monoclinic ZrO2, interstitial N (N_i), charge 0, spin 1/2, about C1 symmetry, nucleus: O with 4 Zr at 2.17 to 2.29 Å, 2.77 Å from the atom with the most spin
functional: PBEsol on HSE06 geometries
remark: this charge is never the stable one
Fermi contact hyperfine coupling a_iso of ¹⁷O: -13.3 MHz
electron–nuclear dipolar coupling constant T for ¹⁷O (A∥ = A_iso + 2T): -5.47 MHz
¹⁷O nuclear quadrupole coupling e²Qq/h: -0.81 MHz
Voronoi spin population of the atom: 0.036 electrons

monoclinic HfO2, Cu-on-Hf substitution (Cu_Hf), charge -2, spin 1/2, about C1 symmetry, nucleus: O with 4 Hf at 2.12 to 2.25 Å, 4.4 Å from the atom with the most spin
functional: HSE
Fermi contact hyperfine coupling a_iso of ¹⁷O: -2.33 MHz
electron–nuclear dipolar coupling constant T for ¹⁷O (A∥ = A_iso + 2T): -0.87 MHz
¹⁷O nuclear quadrupole coupling e²Qq/h: -0.75 MHz
η: 0.80
Voronoi spin population of the atom: 0.005 electrons
integrated p spin density inside the atomic PAW sphere: 0.004 electrons

low quartz (SiO2), B-on-Si substitution complexed with the O vacancy (B_Si–V_O), charge 0, spin 1/2, about C1 symmetry, nucleus: O with 2 Si at 1.61 to 1.62 Å, 1.62 Å from the atom with the most spin, the higher in isotropic coupling's size of 2 such
functional: DD-PBE0 on HSE06 geometries
Fermi contact hyperfine coupling a_iso of ¹⁷O: -90.9 MHz
electron–nuclear dipolar coupling constant T for ¹⁷O (A∥ = A_iso + 2T): -7.95 MHz
¹⁷O nuclear quadrupole coupling e²Qq/h: -5.57 MHz
Voronoi spin population of the atom: 0.056 electrons

alpha-Al2O3 (R-3c), F on O's site, charge 0, spin 1/2, about C2 symmetry, nucleus: O with 4 Al at 1.82 to 2.03 Å, 1.99 Å from the atom with the most spin, mean of 2 alike
functional: HSE
remark: this charge is never the stable one
Fermi contact hyperfine coupling a_iso of ¹⁷O: -156 MHz
electron–nuclear dipolar coupling constant T for ¹⁷O (A∥ = A_iso + 2T): -9.87 MHz
¹⁷O nuclear quadrupole coupling e²Qq/h: 2.12 MHz
η: 0.77
Voronoi spin population of the atom: 0.089 electrons
l = 0 projected spin population in the atom's PAW sphere: 0.016 electrons

InGaZnO4 (P2/m), gallium–oxygen divacancy (V_Ga–V_O), Ga and Zn ordered in rows, charge 0, spin 1/2, on the O site with 2 Ga and 2 Zn at a mean 1.99 Å, about C1 symmetry, nucleus: O with 2 Ga at 1.88 to 2.17 Å and 2 Zn at 1.99 to 2.00 Å, 2.55 Å from the atom with the most spin
functional: DD-PBE0 on HSE06 geometries
Fermi contact hyperfine coupling a_iso of ¹⁷O: -22.3 MHz
electron–nuclear dipolar coupling constant T for ¹⁷O (A∥ = A_iso + 2T): -13.4 MHz
Voronoi spin population of the atom: 0.075 electrons

ZnO, C-on-O substitution (C_O), charge 0, spin 1, about C1 symmetry, nucleus: O with 4 Zn at 1.98 to 2.01 Å, 3.15 Å from the atom with the most spin
functional: PBEsol on HSE06 geometries
Fermi contact hyperfine coupling a_iso of ¹⁷O: -11.9 MHz
electron–nuclear dipolar coupling constant T for ¹⁷O (A∥ = A_iso + 2T): -4.51 MHz
Voronoi spin population of the atom: 0.057 electrons